Formula & Functional & Remark & Defect segregation energy, E_seg, from the IrAl bulk to the boundary (negative for attraction) [eV] \\
\hline
diffusion of the pair of substitutional Zn and a vacancy on Al sites along the Σ3 (111)[1-10] symmetric tilt grain boundary in CsCl-type IrAl & PBEsol & not checked against measurements & 1.96 \\